Simulation summary

Within PBE, the (001) surface of Na$_4$SnS$_4$ [P-42$_1$c, no. 114] (slab thickness = 10.5 Å) is found to have an electron affinity (EA) of 3.8 eV.
Within HSE06@PBE, substitutional antimony on the germanium site ($\mathrm{Sb_{Ge}}$) in GeSiN$_2$O [P1, no. 1] (site fraction 1/7) (remark: doubtful) is found to have a calculated largest spacing between adjacent energy levels near the Fermi level of 1.789 eV.
A neutral silicon-on-germanium antisite ($\mathrm{Si_{Ge}}$) in GeSi$_5$ [P2/m, no. 10] (calculated in a cell of 24 atoms) was studied in PBE, where its average outward displacement of the defect's nearest neighbors equals -0.037 angstrom and its maximum host-atom displacement equals 0.043 angstrom.
Within PBE+D3(BJ), a neutral Ti-on-Mo antisite in WMo2TiSe8 [P-6m2] (36-atom cell) is found to have an electronic density of states near the Fermi level (within about 0.4 eV) of 0.334 states/eV per atom.
Within BLYP, the (110) surface of ZrTiN2 [P4/mmm] (6.6 Å film) is found to have a work function of 2.0 eV.
Within PBE, a neutral Ge vacancy in CaAl2CGe [P3m1] (30-atom cell, from the pure elements) is found to have a formation energy of 1.1 eV.
Fe$_3$InC [Pm-3m, no. 221] was studied in SCAN, where its electronic density of states near the Fermi level (within about 0.4 eV) equals 0.749 states/eV per atom, its degree of spin polarisation around E$_F$ equals -52.27 % and its maximum local spin moment equals 2.114 μ_B.
The (010) surface of α-V$_2$O$_5$ (slab thickness = 11.7 Å) was studied in r2SCAN, where its mean distance to the closest neighbouring atom equals 1.698 angstrom, its extent of the slab's atomic coordinates along the surface normal equals 10.16 angstrom and its minimum nearest-neighbour distance equals 1.590 angstrom.
Within MACE-MPA-0 (machine-learned potential), Y$_2$BiO$_2$ [I4/mmm, no. 139] is found to have a formation energy per atom of -2.8 eV atom⁻¹.
B2 CoAl [Pm-3m, no. 221] was studied in PET-OMat-S (machine-learned potential), where its formation energy per atom equals -0.6 eV atom⁻¹. In experiments on it, the formation enthalpy is -26.4 kcal/mol (CsCl type).
The (001) surface of NbV2Si6 [C222] (19.4 Å film) was studied in PBE, where its surface energy σ equals 2.2 J m-2.
Within r2SCAN+D3(BJ), a 2D slab of 2H-TaS$_2$ (3 monolayers) is found to have an electronic density of states near the Fermi level (within about 0.2 eV) of 0.760 states/eV per atom.